## monoclinic ZrO₂ in P2₁/c, No. 14, point defect Cu_{Zr}, net spin 3 μB at charge +2 and 2 μB at charge +1
DD-r2SCAN results
remark: the same atoms are lower as another defect; the spin is unsure; the host also self-traps holes; from an extrapolated curve; such barriers missed their lab check, and real ones can be far lower
hole capture barrier Eb (classical, CCD, initial charge state q = +1): 0.05 eV
Marcus hole-capture barrier, q = +1: 0.06 eV

## wurtzite ZnO in P63mc, C on O's site, net spin 3 μB at charge +1 and 2 μB at charge 0
r2SCAN meta-GGA results
remark: one charge is never the lowest (negative U); from an extrapolated curve; such barriers missed their lab check, and real ones can be far lower
classical electron capture barrier at charge +1 from the configuration coordinate diagram: 0.01 eV

## cubic Y2O3 in Ia-3, Bi on Y's site, on the Y site with 6 O neighbours at a mean 2.28 Å, net spin 1 μB at charge -1 and 0 μB at charge -2, in a metastable form at charge -1
HISS results
remark: one charge is never the lowest (negative U); such barriers missed their lab check, and real ones can be far lower
classical electron capture barrier at charge -1 from the configuration coordinate diagram: 0.00 eV
electron capture barrier from Marcus theory (initial charge state -1): 0.01 eV

## rutile GeO2 in P42/mnm, Pt on Ge's site, net spin 1 μB at charge +1 and 0 μB at charge 0
DD-r2SCAN results
remark: from an extrapolated curve; such barriers missed their lab check, and real ones can be far lower
hole capture barrier Eb (classical, CCD, initial charge state q = 0): 0.02 eV